Compound  Symmetry  System  Method  Average distance between the defect N atom and 4 neighboring La atoms [Å]  Average distance between the defect F atom and 6 neighboring La atoms [Å]
hexagonal La2O3  P-3m1  F on O's site next to N on O's site, charge 0, at a 6-fold site of O and a 4-fold site of O, Cs symmetry  PBEsol at r2SCAN's lattice  2.351  2.810